Calculated properties

crystal  space group  case  method  remark  result
the gas-phase ion-pair formation e⁻ + CH2(SiH3)2 → CH2SiH3⁺ (rearranged) + SiH3⁻ + e⁻  -  parent molecule: 1,3-disilapropane  B2GP-PLYP-D3(BJ)//ωB97X-D3(BJ)  not checked against measurements  minimum energy thermochemically required for the reaction at 0 K 9.34 eV
gas-phase dissociative ionization e⁻ + PMe2(iPr) → PMe(iPr)⁺ + CH3 + 2 e⁻  -  -  PBE0-D3(BJ)//ωB97X-D3(BJ)  not checked against measurements  minimum energy thermochemically required for the reaction at 0 K 10.36 eV
Au ad-cluster of 6 atoms on Al(111)  -  lowest in energy among the heaped or upright isomers  r2SCAN+rVV10  -  shortest Au-Au internuclear distance in the cluster 2.88 angstrom; d_min(Al_surf) 2.48 angstrom; net spin magnetization of the cluster by Hirshfeld partitioning 0.0 Bohr magnetons; cluster–support adhesion energy, E_adh (gas-phase cluster fixed in the adsorbed geometry as reference, positive for binding) 12.24 eV
a shorted capacitor of polar (Pca21) Hf0.5Zr0.5O2 (111) between Ru(0001) electrodes  -  6 cation planes thick, ordered alloy, hcp Ru strained to fit the film, abrupt single-domain model, polarization counted from cubic fluorite, with 1/2 F added for each outermost cation at its top interface, polarized away from the top interface  r2SCAN+rVV10  not checked against measurements; includes any change in the interface's reconstruction  energy change from the stoichiometric interface (relative to F2 at 0 K, uncorrected) -3.45 eV per F added
combined attack of HF(aq) and H3O⁺(aq) that cleaves the Si–N bond in silicon nitride modeled as the cluster Si(OH)3-NHSiH3  -  extra explicit H2O: 3, etchant: 1 mol/L, preassociated, mechanism: associative  DLPNO-CCSD(T)/CBS//B3LYP-D4 plus ωB97M-V/SMD solvation  this method missed its lab check; the change with temperature is unreliable; ωB97M-V's Si-N barriers are far below those from measured etch rates  base-10 logarithm of the per-bond Eyring rate in s⁻¹ at 80 °C and a pre-associated etchant concentration of 1 mol L⁻¹ 6.5
CH3CH2O/Ir(111) adsorption system  -  -  rev-vdW-DF2  -  Bader net charge Q_ads -0.38 e; work-function difference between the surface with and without the adsorbate, one adsorbate per 1.03 nm² -0.85 eV; ω_max of the adsorbate (harmonic) 3016 cm⁻¹
IrSi  Pnma  complex of one Ir atom on an Si site and one Si vacancy  RPBE + transition-state theory with r2SCAN vibrations  the same calculation in r2SCAN missed its lab check on diffusion in compounds; the perfect crystal would probably distort at 0 K; the crystal distorts easily, so it may depend on the cell  base-10 logarithm of the b-axis defect diffusivity in cm²/s at 300 °C -9.4
clean (001) surface of C54-TiSi2  -  reaction Hacac → acac* + H* (by O-H scission; Hacac = acetylacetone (enol)), slab cell with a surface area of 1.57 nm²  r2SCAN+rVV10  not checked against measurements; other bonds change too; the slab has a lower form  annealed-surface reaction energy, separated reactants to adsorbed products -3.01 eV
interstitial S inside the layer in free-standing monolayer MoS2 (2H) under 2% biaxial compression  -  -  hybrid DFT (HSE06)  the same atoms are lower as another defect; such sites, shapes and spins missed their lab check  overall spin moment when the charge is +2 0.0 Bohr magnetons; overall spin moment when the charge is +1 1 Bohr magnetons; overall spin moment when the charge is 0 0.0 Bohr magnetons; overall spin moment when the charge is -1 3 Bohr magnetons
single Mn atom on freestanding 1H-phase MoSe2 monolayer with two Se vacancies on opposite faces at nearest sites  -  -  HSE06+rVV10 on r2SCAN+rVV10 geometries  the same calculation in r2SCAN+rVV10 missed its lab check; the top is a crossing of two electronic states  transition-state energy relative to the isolated atom, for passage through the sheet -0.43 eV; transition-state energy for passing through the sheet, relative to an adatom on the pristine sheet 0.24 eV
freestanding (101)-oriented HfO2 thin film 4 cation layers thick, cut from the ferroelectric orthorhombic Pca2_1 phase  -  polar axis along c, 1×2 supercell, 1 O²⁻ transferred from the negative to the positive surface per 73 Å²  HSE06 on r2SCAN+rVV10 geometries  this method missed its lab check; it may have no barrier to the lower form; only metastable; the k-mesh can miss a band edge  bulk-referenced ionization potential of the positively polarized surface 7.73 eV; IP (bulk VBM, P⁻ surface) 7.76 eV
nitrided SiO2 layer on the basal faces of 4H-SiC  -  interstitial H (charge -1; 2.5 Å into the 4H-SiC from the interface at the Si face (0001) of 4H-SiC; nearest its centre are H at 0.0 Å, Si at 1.7 Å and Si at 1.8 Å) in a stack  PBEsol on HSE06 geometries  atoms' shifts narrowly missed their lab check; one small model of the interface  initial-state Si 2p binding energy shift due to the defect, for a single atom 1.7 Å from the defect centre -0.52 eV; initial-state Si 2p core-level shift (CLS) in binding energy due to the defect for a single atom at 1.8 Å from its centre (lower in value of 2 inequivalent sites there) -0.54 eV; defect-induced Si 2p XPS binding energy shift in the initial-state approximation for the one atom of the higher-valued of 2 types located 1.8 Å from the center of the defect -0.48 eV; initial-state Si 2p binding energy shift due to the defect, for a single atom 1.9 Å from the defect centre -0.46 eV; initial-state contribution to the defect-induced C 1s binding-energy shift ΔEB, averaged over 3 atoms 2.2 Å from the defect center (algebraically lower of 2 distinct shifts at that distance) -0.62 eV; defect-induced C 1s XPS binding energy shift in the initial-state approximation for the one atom of the higher-valued of 2 types located 2.2 Å from the center of the defect -0.57 eV